Computed values

| compound | space group | system | functional | remark | result |
|---|---|---|---|---|---|
| RbK2TlI4 | P2/m | - | WC | - | heat of formation -1.40 eV/atom |
| MgCuLa | P-62m, No. 189 | - | r2SCAN+SOC | - | mean density of states in a window of roughly ±0.2 eV centred on E<sub>F</sub> 0.721 states/eV per atom |
| Sc<sub>2</sub>Ni<sub>2</sub>Pb | Immm, No. 71 | - | HSE06 | without LO-TO splitting | ω<sub>max</sub>(Γ) 255 cm^-1 |
| ZrGe2O6 | P-31m | - | r2SCAN+D3(BJ) | - | calculated E<sub>g</sub>^dir 4.349 eV |
| CSe | Pnma | at 1 GPa | DD-r2SCANH | - | calculated E<sub>g</sub>^dir 3.776 eV |
| WV<sub>3</sub>C<sub>4</sub> | Pmm2, No. 25 | - | r²SCAN | - | density 8.373 g cm⁻³; avg. NN distance r<sub>NN</sub> 2.123 Å; a 2.709 Å; b-axis length 5.703 Å; unit-cell parameter c 4.939 Å; V-site bond length averaged over the 6 nearest neighbours 2.124 Å |
| Al2C | P-3m1 | - | PBEsol | - | heat of formation 0.25 eV/atom |
| CsYTe<sub>2</sub> | P6<sub>3</sub>/mmc, No. 194 | - | PBEsol | - | calculated band gap 1.17 eV |
| triclinic ZnScInSSe₃ | P1, no. 1 | - | r²SCAN | without LO-TO splitting | ω<sub>max</sub>(Γ) 341 cm^-1 |
| Co2Al2SnSi | Imma | - | PBEsol | - | calculated band gap 0.00 eV |
| MgCdHgTe3 | P-4m2 | - | PBEsol | - | minimum optical phonon frequency ω<sub>min</sub> at the Γ point (imaginary modes negative) 19.43 cm^-1 |
| CdInBiTe | R3m, No. 160 | - | SCAN+rVV10 | - | V/N 35.9 A^3/atom |
| ScIn<sub>2</sub>N<sub>3</sub> | Imm2, No. 44 | - | PET-OMat-S (machine-learned potential) | - | Voigt–Reuss–Hill shear modulus 48.35 GPa; polycrystalline Young's modulus (Hill) 128.3 GPa; ν (Hill average) 0.327; longitudinal sound velocity v<sub>l</sub> (polycrystalline) 5.790 km/s; transverse acoustic velocity v<sub>T</sub> in polycrystalline form 2.936 km/s; θ<sub>D</sub> from the mean sound velocity 391.9 K |
| ordered AlP<sub>0.8</sub>As<sub>0.2</sub> | Imm2, No. 44 | - | r²SCAN | - | density 2.639 g cm⁻³; avg. NN distance r<sub>NN</sub> 2.379 Å; a 3.903 Å; b-axis length 19.51 Å; unit-cell parameter c 5.514 Å; Al-site bond length averaged over the 4 nearest neighbours 2.389 Å |
| LiSr<sub>2</sub>AgO<sub>4</sub> | P4/mmm, No. 123 | - | PBEsol+U+D3(BJ) | - | electron effective mass 1.04 m₀ |
| magnesium telluride (MgTe) | R-3m, No. 166 | -2% axial strain in the [11-20] direction | r2SCAN+D3(BJ) | - | minimum optical phonon frequency ω<sub>min</sub> at the Γ point (imaginary modes negative) 62.42 cm^-1; mean κ<sub>lat</sub> (T = 300 K) 7.130 W/m-K; κ<sub>ph</sub>(300 K) perpendicular to the c axis 9.898 W/m-K; κ<sub>L</sub>,c(300 K) 1.594 W/m-K; mean κ<sub>lat</sub> of the monoisotopic crystal at T = 300 K 7.339 W/m-K |